{"formula": "Cs2NaVI6", "sg": "P-3m1", "xc": "MACE-MPA-0 (machine-learned potential)", "Hill-averaged shear modulus G_H [GPa]": 4.88, "Hill Young's modulus E_H [GPa]": 12.16, "C11 [GPa]": 18.15, "C12 [GPa]": 6.18, "C13 [GPa]": 1.55, "C33 [GPa]": 17.34}
{"formula": "rhombohedral In12Ni3CuNb8", "sg": "R-3m", "xc": "PET-OMat-S (machine-learned potential)", "Hill-averaged shear modulus G_H [GPa]": 61.97, "Hill Young's modulus E_H [GPa]": 159.1, "C11 [GPa]": 183.2, "C12 [GPa]": 65.83, "C13 [GPa]": 97.57, "C33 [GPa]": 236.2}